Calculated properties

According to SevenNet-l3i5 (machine-learned potential), CdHgZn3S5 (space group Pm) has an energy relative to the composition-weighted average of Hg2Zn3S5 and Cd2Zn3S5 in their R3m forms of 0.845 meV per atom.

According to HSE06 hybrid DFT, Cd3HgZn6S10 (space group Pm) (remark: doubtful: it includes the strain energy of another functional's geometry) has an energy relative to the composition-weighted average of Hg2Zn3S5 and Cd2Zn3S5 in their R3m forms of -0.350 meV per atom.